Simulation summary

the reaction Al(dmap)(CH3)2* → Al(dmap)(CH3)* + CH3* on Al-terminated θ-CuAl2(001) (dmap: 1-dimethylamino-2-propoxide) was studied in r²SCAN+rVV10//rev-vdW-DF2 (remark: this method puts whole depositions too far uphill), where its reaction energy (each species adsorbed separately) equals 0.01 eV.
the Σ25 (430)[001] symmetric tilt grain boundary in diamond-cubic Si was studied in PBEsol (remark: from thin grains and few k-points, so it can be tenths of an eV off; may depend on the cell's size), where its highest occupied level relative to the bulk valence band maximum equals 0.11 eV and its lowest empty level relative to the bulk conduction band minimum equals 0.08 eV.